crystal	symmetry	case	method	remark	E_vac − E_F [eV]	lab value
titanium(II) hydride (TiH2)	-	(111) surface slab, t ≈ 8 Å, outermost H atoms replaced with Cl	optB86b-vdW	-	3.98	-
(110)-oriented tetragonal Ru-Ir compound RuIr surface	P4/mmm, #123	film 7.6 angstroms in thickness	DFT (PBE)	-	5.24	-
FeB-type YNi	Pnma	(010) surface, 8.1 Å film	DFT (PBEsol)	-	3.46	-
SrCd	Pm-3m	(110) surface, 14.0 Å film	DFT (PBEsol)	-	2.90	-
(010)-oriented orthorhombic Au-Ag compound Au2Ag surface	Immm, #71	film 10.2 angstroms in thickness	DFT (PBEsol)	-	4.82	-
Os2P2NCl	Pc	(010) surface, 11.2 Å film	RPBE	-	5.03	-
tetragonal magnesium copper oxide (MgCuO2)	I4_1/amd, #141	(001) facet, film 6.8 angstroms in thickness	DFT-LDA	-	4.81	-
(101)-oriented ThCr2Si2-type SrCo2P2 surface	-	film 10.6 angstroms in thickness	DFT (PBE)	-	4.39	-
Sb3GaSe4Te2	-	Cl substituting for Se (site 3 of 4) in a sheet, 1 in 8	PBEsol+D3(BJ)	doubtful	4.51	-
(010)-oriented α-Bi2Pd surface	C2/m, #12	film 4.3 angstroms in thickness	PW91	-	3.89	-
titanium tin selenide (TiSn2Se6)	-	In-on-Sn substitution in a sheet, site fraction 1/6	DFT (PBEsol)	-	5.93	-
tetragonal tin copper oxide (SnCuO2)	P4mm, #99	freestanding sheet, 4-layer slab	DFT-LDA	doubtful	5.30	-
Pt2GeSi	P21/m	(010) surface, 3.6 Å film	DFT (PBE)	-	4.78	-
(100)-oriented tetragonal diiron arsenide surface	-	film 7.3 angstroms in thickness	DFT-LDA	-	4.69	-
(001)-oriented epsilon-FeSi-type nickel monosilicide surface	-	film 11.2 angstroms in thickness	DFT (PBEsol)	-	4.78	NiSi (Pnma): work function 4.82 eV
(110)-oriented tetragonal Mn-Pd-Ni compound Mn2PdNi surface	P4/mmm, #123	film 6.1 angstroms in thickness	DFT (PBEsol)	-	4.65	-
aluminum trichloride (AlCl3)	-	Cd-on-Al substitution in a sheet, site fraction 1/8	WC	-	7.84	-
(11-20)-oriented rhombohedral Ni-Pt compound NiPt surface	R-3m, #166	film 5.4 angstroms in thickness	DFT (PBEsol)	-	5.11	-
(101)-oriented tetragonal Zr-Fe compound Zr2Fe surface	I4/mcm, #140	film 4.2 angstroms in thickness	r2SCAN meta-GGA	-	3.64	-
(010)-oriented monoclinic ordered NiGe0.5Si0.5 surface	P2_1/m, #11	film 8.4 angstroms in thickness	PW91	-	4.77	-
strontium iron oxide (Sr2FeO4)	-	(001) surface slab, ≈12-Å-thick layer, indices in the ordered crystal's lattice basis	DFT (PBEsol)	-	2.60	-
Re-Ni compound Re3Ni	-	(0001) surface slab, film thickness ~9 Å	revPBE	-	5.19	-
(001)-oriented delta-titanium(III) nitride surface	-	film 8.5 angstroms in thickness	PW91	-	2.86	TiN (Fm-3m): work function 4.7 eV
monoclinic HfTaSe2Te2	Pm, #6	freestanding sheet, 2-layer slab	PBE+D3(BJ)	doubtful	4.37	-
WMo	Cmmm	(010) surface, 6.7 Å film	DFT (PBE)	-	4.73	-
(100)-oriented tetragonal Zr-Zn compound Zr2Zn surface	I4/mmm, #139	film 8.2 angstroms in thickness	DFT-LDA	-	3.80	-
(100)-oriented D022 vanadium trialuminide surface	-	film 5.7 angstroms in thickness	DFT (PBE)	-	4.41	-
(110)-oriented rock-salt zirconium(III) nitride surface	-	film 14.5 angstroms in thickness	DFT (PBEsol)	-	2.86	ZrN (Fm-3m): work function 3.9 eV
(11-20)-oriented hexagonal ScCu2N2Cl surface	P-6m2, #187	film 9.5 angstroms in thickness	AM05	-	4.49	-
(111)-oriented cubic Li-Ga compound LiGa3 surface	Pm-3m, #221	film 7.0 angstroms in thickness	DFT (PBEsol)	-	4.04	-
hexagonal barium silicide (BaSi2)	P6/mmm, #191	(11-20) facet, film 8.2 angstroms in thickness	r2SCAN meta-GGA	-	3.14	-
ordered NbSe1.5S0.5	-	freestanding sheet	rSCAN	-	5.81	-